DFT results

We ran ωB97M-V//PBE0-D3(BJ) on the gas-phase reaction Zr(NMe2)2(OH)2 → Zr(NMe2)(OH)2 + NMe2 (remark: not checked against measurements) and found that its BDE at 298 K is 352.7 kJ/mol, its Gibbs free energy of reaction at 298 K and 1 bar is 303 kJ/mol, its Gibbs free energy of reaction at 500 K and 1 bar is 268 kJ/mol and its Gibbs free energy of reaction at 700 K and 1 bar is 234 kJ/mol. We ran ωB97M(2)//PBE0-D3(BJ) on the gas-phase reaction AlBr3(NH3) → AlBr3 + NH3 (remark: this method missed its lab check) and found that its BDE at 298 K is 151.1 kJ/mol. We ran ωB97M(2)//PBE0-D3(BJ) on the gas-phase reaction CoCl3 → CoCl2 + Cl and found that its BDE at 298 K is 188.1 kJ/mol. When the gas-phase reaction TiF(OH)3 → Ti(OH)3 + F is calculated with ωB97M(2)//PBE0-D3(BJ), the BDE at 298 K is 558.5 kJ/mol. We ran r2SCAN-D4//PBE0-D3(BJ) on the gas-phase reaction TiCp2Cl2 → TiCpCl2 + Cp (remark: not checked against measurements) and found that its BDE at 298 K is 233.8 kJ/mol. When the gas-phase reaction Y(SH)3 → Y(SH)2 + SH is calculated with r2SCAN-D4//PBE0-D3(BJ) (remark: not checked against measurements), the BDE at 298 K is 398.2 kJ/mol. We ran PBE0-D3(BJ) on the gas-phase reaction Cu(C5Me5)2 → Cu(C5Me5) + C5Me5 (remark: not checked against measurements; the functionals disagree widely) and found that its BDE at 298 K is 221.6 kJ/mol and its molar reaction entropy Δ_rS_m at 298 K and 1 bar is 179 J/(mol K). When the gas-phase reaction W(CO)3 → W(CO)2 + CO is calculated with ωB97M-V//PBE0-D3(BJ) (remark: this method missed its lab check), the BDE at 298 K is 245.5 kJ/mol, the Gibbs free energy of reaction at 298 K and 1 bar is 195 kJ/mol, the Gibbs free energy of reaction at 500 K and 1 bar is 159 kJ/mol and the Gibbs free energy of reaction at 700 K and 1 bar is 124 kJ/mol. When the gas-phase reaction Rh(thd)(CO)2 → Rh(thd)(CO) + CO (thd: 2,2,6,6-tetramethyl-3,5-heptanedionato) is calculated with ωB97M-V//PBE0-D3(BJ) (remark: not checked against measurements), the BDE at 298 K is 199.5 kJ/mol, the Gibbs free energy of reaction at 298 K and 1 bar is 151 kJ/mol, the Gibbs free energy of reaction at 500 K and 1 bar is 117 kJ/mol and the Gibbs free energy of reaction at 700 K and 1 bar is 83 kJ/mol. We ran ωB97M-V//PBE0-D3(BJ) on the gas-phase reaction Mo(CO)5(thf) → Mo(CO)4(thf) + CO (thf: tetrahydrofuran) (remark: this method missed its lab check) and found that its BDE at 298 K is 133.0 kJ/mol, its Gibbs free energy of reaction at 298 K and 1 bar is 87 kJ/mol, its Gibbs free energy of reaction at 500 K and 1 bar is 54 kJ/mol and its Gibbs free energy of reaction at 700 K and 1 bar is 21 kJ/mol. When the gas-phase reaction Mn(dmp)2 → Mn(dmp) + dmp (dmp: 3-dimethylaminopropyl) is calculated with ωB97M-V//PBE0-D3(BJ) (remark: not checked against measurements), the BDE at 298 K is 322.7 kJ/mol, the Gibbs free energy of reaction at 298 K and 1 bar is 256 kJ/mol, the Gibbs free energy of reaction at 500 K and 1 bar is 209 kJ/mol and the Gibbs free energy of reaction at 700 K and 1 bar is 162 kJ/mol. We ran r2SCAN-D4//PBE0-D3(BJ) on the gas-phase reaction NbHCl4 → NbCl4 + H (remark: not checked against measurements) and found that its BDE at 298 K is 196.7 kJ/mol. When the gas-phase reaction NbO(NEtMe)3 → NbO(NEtMe)2 + NEtMe is calculated with PBE0-D3(BJ) (remark: not checked against measurements), the BDE at 298 K is 338.7 kJ/mol and the molar reaction entropy Δ_rS_m at 298 K and 1 bar is 215 J/(mol K). When the gas-phase reaction Ru(CO)4(NCMe) → Ru(CO)3(NCMe) + CO (NCMe: acetonitrile) is calculated with CCSD(T)//PBE0-D3(BJ), the BDE at 298 K is 102.1 kJ/mol. We ran ωB97M(2)//PBE0-D3(BJ) on the gas-phase reaction Pt(tfac)2 → Pt(tfac) + tfac (tfac: trifluoroacetylacetonato) (remark: not checked against measurements) and found that its BDE at 298 K is 485.0 kJ/mol. We ran PBE0-D3(BJ) on the gas-phase reaction GeHMe3 → GeHMe2 + Me and found that its BDE at 298 K is 326.0 kJ/mol and its molar reaction entropy Δ_rS_m at 298 K and 1 bar is 169 J/(mol K). We ran ωB97M(2)//PBE0-D3(BJ) on the gas-phase reaction RhCp(C2H4)(CO) → RhCp(C2H4) + CO (remark: not checked against measurements) and found that its BDE at 298 K is 215.1 kJ/mol. We ran PBE0-D3(BJ) on the gas-phase reaction Pb(NH2)2 → Pb(NH2) + NH2 (remark: not checked against measurements) and found that its BDE at 298 K is 247.8 kJ/mol and its molar reaction entropy Δ_rS_m at 298 K and 1 bar is 144 J/(mol K). When the gas-phase reaction In(hmds)3 → In(hmds)2 + hmds (hmds: bis(trimethylsilyl)amido) is calculated with ωB97M(2)//PBE0-D3(BJ) (remark: not checked against measurements), the BDE at 298 K is 352.7 kJ/mol. We ran PBE0-D3(BJ) on the gas-phase reaction WCl5 → WCl4 + Cl (remark: spin-orbit coupling is treated only roughly) and found that its BDE at 298 K is 268.1 kJ/mol and its molar reaction entropy Δ_rS_m at 298 K and 1 bar is 138 J/(mol K). We ran ωB97M(2)//PBE0-D3(BJ) on the gas-phase reaction In(dmap)3 → In(dmap)2 + dmap (dmap: 1-dimethylamino-2-propoxo) (remark: not checked against measurements) and found that its BDE at 298 K is 357.2 kJ/mol. When the gas-phase reaction WF5(SH) → WF5 + SH is calculated with ωB97M(2)//PBE0-D3(BJ) (remark: not checked against measurements), the BDE at 298 K is 236.0 kJ/mol. We ran CCSD(T)//PBE0-D3(BJ) on the gas-phase reaction MoO2Cl2(py) → MoO2Cl2 + pyridine (py: pyridine) and found that its BDE at 298 K is 81.6 kJ/mol. We ran r2SCAN-D4//PBE0-D3(BJ) on the gas-phase reaction Zr(NEtMe)(OMe)3 → Zr(OMe)3 + NEtMe (remark: not checked against measurements) and found that its BDE at 298 K is 330.2 kJ/mol. When the gas-phase reaction Ga(SiH3)Cl2 → GaCl2 + SiH3 is calculated with PBE0-D3(BJ) (remark: not checked against measurements), the BDE at 298 K is 278.0 kJ/mol and the molar reaction entropy Δ_rS_m at 298 K and 1 bar is 141 J/(mol K). We ran ωB97M(2)//PBE0-D3(BJ) on the gas-phase reaction Ba(triaz)2 → Ba(triaz) + triaz (triaz: 1,3-diisopropyltriazenido) (remark: not checked against measurements) and found that its BDE at 298 K is 388.7 kJ/mol. We ran r2SCAN-D4//PBE0-D3(BJ) on the gas-phase reaction GaH2(NH2) → GaH2 + NH2 (remark: not checked against measurements) and found that its BDE at 298 K is 375.4 kJ/mol. When the gas-phase reaction Ti(SMe)4 → Ti(SMe)3 + SMe is calculated with ωB97M-V//PBE0-D3(BJ) (remark: not checked against measurements; unsure, as CCSD(T) disagrees), the BDE at 298 K is 265.0 kJ/mol, the Gibbs free energy of reaction at 298 K and 1 bar is 217 kJ/mol, the Gibbs free energy of reaction at 500 K and 1 bar is 182 kJ/mol and the Gibbs free energy of reaction at 700 K and 1 bar is 146 kJ/mol. When the gas-phase reaction W(O)Me4 → W(O)Me3 + Me is calculated with ωB97M-V//PBE0-D3(BJ), the BDE at 298 K is 188.8 kJ/mol, the Gibbs free energy of reaction at 298 K and 1 bar is 134 kJ/mol, the Gibbs free energy of reaction at 500 K and 1 bar is 97 kJ/mol and the Gibbs free energy of reaction at 700 K and 1 bar is 60 kJ/mol. When the gas-phase reaction SeMeEt → SeMe + Et is calculated with r2SCAN-D4//PBE0-D3(BJ), the BDE at 298 K is 234.3 kJ/mol. We ran ωB97M-V//PBE0-D3(BJ) on the gas-phase reaction GaMe2Et → GaMe2 + Et (remark: not checked against measurements) and found that its BDE at 298 K is 294.9 kJ/mol, its Gibbs free energy of reaction at 298 K and 1 bar is 242 kJ/mol, its Gibbs free energy of reaction at 500 K and 1 bar is 205 kJ/mol and its Gibbs free energy of reaction at 700 K and 1 bar is 169 kJ/mol. When the gas-phase reaction TiI → Ti + I is calculated with PBE0-D3(BJ) (remark: a ground state's spin is unsure), the BDE at 298 K is 322.5 kJ/mol and the molar reaction entropy Δ_rS_m at 298 K and 1 bar is 91 J/(mol K).